- clean (001) face of TiSi2 in the C54 structure, surface Ti atom (bonded to 7 Si, and to O of the adsorbate; 0.1 Å above the adsorbate-free surface's top heavy atom; one of 2 alike) beside intact adsorbed RuO4, adsorbed at an areal density of 0.64/nm²: r2SCAN+rVV10 (remark: the thin slab distorts; the surface is metastable, as it has a lower form; partly dissociated, with a bond stretched by over 18%; at best metastable, as a reacted form is lower; a bond of the surface opens) min. Ti-Si bond distance 2.60 Å, longest Ti–Si bond 2.95 Å, d(Ti–O_ads) 1.77 Å